compound  symmetry  case  method  result
Fe-Ir-Mn compound FeIrMn2  Fm-3m  +1% [001] uniaxial strain, lateral dimensions fixed  PBEsol  density of states within about 0.2 eV of the Fermi level 0.964 states/eV per atom; mean Fermi velocity 2.921 10⁵ m/s; spin polarisation near the Fermi level 80.83 %; largest spin moment on one atom 2.721 μB
lead tin telluride Pb2SnTe4  Ama2  -  MACE-MPA-0 (machine-learned potential)  volume 37.7 Å³ per atom
HfZrO4  P21/c  -  MACE-MPA-0+D3(BJ) (machine-learned potential)  energy relative to the C2/m structure -6.15 meV/atom
Si5C3Ge2  Imm2  pressure: 3 GPa  PBE  volume 14.6 Å³ per atom